First-principles data

Formula	Space group	System	Method	Near-Fermi-level density of states (DOS, window half-width ≈ 0.4 eV) [states/eV per atom]
PdIn3	Cmcm	-	SCAN	0.322
La5Ge2Te	Fmmm, #69	neutral Te self-interstitial (Te_i), calculated in a cell of 32 atoms	HSE	0.675